Mg6 Sr2 Zn3 in P31m, trigonal; SOGGA; density of states within about 0.4 eV of the Fermi level 0.613 states/eV per atom
Cu2 Ga1 Ni1 Sc4 in R-3m, rhombohedral, neutral vacant gallium site, simulation box of 32 atoms; r2SCAN; density of states within about 0.4 eV of the Fermi level 0.659 states/eV per atom
Mo4ReS9Te in Cm; r²SCAN+D3(BJ); density of states within about 0.4 eV of the Fermi level 0.403 states/eV per atom; spin polarisation near the Fermi level 8.30 %; largest spin moment on one atom 0.420 μB
Ni1 Si4 Ti2 Zr1 in Pm, monoclinic; r2SCAN (remark: doubtful: the average over energy may be far from the value at the Fermi level itself, and can even change the other way); density of states within about 0.4 eV of the Fermi level 0.545 states/eV per atom